crystal & system & method & remark & shortest P-W bond length between adsorbate and surface [angstrom] \\
\hline
PH₃ on the clean (001) surface of tetragonal β-Mo₂N-type W₂N & molecular adsorbate, areal density 0.68 nm⁻² & RPBE & the surface is metastable, as it has a lower form; at best metastable, as a reacted form is lower in r2SCAN+rVV10 & 2.50 \\